Q: What does LDA (VWN) give for Sr5MgO6 (space group C2/m, no. 12) (+3% (100) biaxial strain)?
A: The calculated E_gap is 3.07 eV.

Q: What does HSE06 give for Ti4GeSi7 (space group P4mm, no. 99)?
A: The calculated E_gap is 0.00 eV.

Q: What does HSE12 give for NbCuNi6 (space group Cmmm, no. 65) (-2% (001) biaxial strain)?
A: The calculated E_gap is 0.00 eV.

Q: What does HSE06 give for Ba3La4Se9 (space group R3, no. 146)?
A: The calculated E_gap is 2.91 eV.

Task: estimate the PBEsol result for NaSnGaF6 (space group P312, no. 149).
Answer: calculated E_gap 3.60 eV

Task: estimate the revTPSS result for KScHf2O6 (space group Imm2, no. 44).
Answer: calculated E_gap 4.05 eV

Q: What does PBEsol give for K6Hg3O (space group C2/m, no. 12) (pressurized to 1 GPa)?
A: The calculated E_gap is 0.00 eV.

Task: estimate the HSE06 result for TaAlRu4 (space group F-43m, no. 216).
Answer: calculated E_gap 0.00 eV

Q: What does PBEsol give for SrRhO6I (space group P312)?
A: The calculated E_gap is 1.26 eV.

Task: estimate the revPBE0 result for Li2Zn2PSb (space group R3m).
Answer: calculated E_gap 1.47 eV

Task: estimate the PBEsol result for PdAuCoSn2 (space group P3m1, no. 156).
Answer: calculated E_gap 0.00 eV

Task: estimate the optB88-vdW result for W5Ag (space group Cmmm, no. 65).
Answer: calculated E_gap 0.00 eV

Task: estimate the HSE06 result for NaBaYWO6 (space group F-43m, no. 216).
Answer: calculated E_gap 3.94 eV

Q: What does r2SCAN0 give for Sc5GaN6 (space group P2/m, no. 10)?
A: The calculated E_gap is 2.30 eV.

Q: What does HISS give for Ag4Cl3Br (space group I-42m, no. 121) (under uniaxial strain of -1.5% in the [001] direction)?
A: The calculated E_gap is 3.22 eV.

Q: What does evGW0@r2SCAN give for PtS2O8 (space group C2/m)?
A: The calculated E_gap is 5.19 eV.